Calculated properties

1. Rb2LiSbCl6 [Fm-3m], gap: G0W0, wavelength: 589, thickness: 500: G0W0 from r²SCAN calculated G₀W₀ quasiparticle gap to which the spectrum is aligned 5.04 eV